Computed values

α-cristobalite SiO2(101) with 4.9 single silanols per nm², band of the Mo-N stretch of NH bonded to Mo and N (one mode per cell) at the reacting site after the step O-MoCl4* + N2H4 → O-MoCl3(NHNH2)* + HCl (earlier: MoCl5 binds at O-H and loses Cl as HCl), 1.6 nm² cell
functional: r²SCAN+rVV10
remark: such values missed their lab check in r2SCAN+rVV10; the product may have lower forms
harmonic wavenumber: 513 cm-1
harmonic wavenumber with D in place of H: 474 cm-1

β-Si3N4(0001) with surface densities of 6.0 nm⁻² for NH2 and 6.0 nm⁻² for NH, band of the N-H stretch of hydrogen-bonded NH2 bonded to Hf and Si (one mode per cell) at the reacting site after the step N-H* + HfCl4 → N-HfCl3* + HCl, lateral cell size 1.5 nm²
functional: DFT (PBEsol)
remark: such values missed their lab check in r2SCAN+rVV10; the product may have lower forms
harmonic wavenumber: 3163 cm-1

clean (2 × 1) Si(001) surface, band of the symmetric Ge-H stretch of GeH2 bonded to two Ge (one mode per cell) at the reacting site after the step Ge2H6(g) → Ge2H5* + H* (at neighbouring atoms of two dimers in one row (bare Si and bare Ge)), lateral cell size 2.4 nm²
functional: DFT (PBEsol)
remark: the product may have lower forms
harmonic wavenumber: 2061 cm-1